DFT results

compound; system; theory; remark; hafnium 4f7/2 core-electron binding energy shift (ΔCEBE) from the same level in the substrate [eV]; Hf 4f7/2 core-level shift excluding final-state screening, relative to the same line of the substrate [eV]; core-hole screening contribution to the Hf 4f7/2 BE shift relative to the substrate signal [eV]
surface-hydroxylated m-HfO₂(1̄11) (2.3 OH_t and 2.3 OH_br per nm²); "Hf atom (in Cl2Hf; bonded to 2 Cl, and to 2 O of the surface) of the adsorbed product of the step O-H* + O-HfCl3* → (O)2HfCl2* + HCl (earlier: HfCl4 binds at O-H and loses Cl as HCl), adsorbed at an areal density of 0.76/nm²"; r2SCAN ΔSCF on r2SCAN+rVV10 geometries; "its lab check passed, but had no case like this; the product may have lower forms; less sure for a transition metal in a compound"; 0.41; 0.10; 0.31